Compound; Space group; System; Theory; Remark; net magnetization [μB/atom]
Np4O4IBr3; I4mm; -; rev-vdW-DF2; -; 1.33
Co6Sn5Al; Cmmm; -; HSE06 hybrid DFT; -; 0.47
Hf4CrCN4; #107; -; r2SCAN meta-GGA; -; 0.31
MnGa4; #229; [110]–[001] shear strain: +1.5%; rVV10; not the ground state; 0.12
TmCd3; #221; -; DFT (PBEsol); -; 0.31
Ni3In; P63/mmc; at 8 GPa; HSE12s; -; 0.54
Co9AuSn2; #164; -; r2SCAN meta-GGA; -; 1.22
Nb6Fe7; #166; at a pressure of 2 GPa; r2SCAN meta-GGA; -; 0.91
PbCa2CuSi2O8; #164; -; LDA+U; -; 0.07
VMn3Se6; #148; +1.6% (0001) biaxial strain; r2SCAN meta-GGA; -; 1.40
TiCu2Al; #123; -; r2SCAN+SOC; -; 0.23
CrVZrN3; #156; -; r2SCAN meta-GGA; -; 0.71
VSn3S7Se; #156; -; HSE06 hybrid DFT; -; 0.08
ScTiCo2; #123; -; r2SCAN+SOC; -; 0.28
Cr3PtAu4; P2/m; -; DFT (PBEsol); -; 0.00
BaSrLaFeO6; #216; -; DFT (PBEsol); not the ground state; 0.30